low-density amorphous InGaZnO4 (5.53 g/cm³), O atom (bonded to 1 In and 2 Ga at 1.85 to 2.18 Å), pristine structure from quench run 4 by r²SCAN with semicore states (remark: such values missed their lab check; a learned potential made the glass) → ¹⁷O quadrupolar coupling constant C_Q 5.16 MHz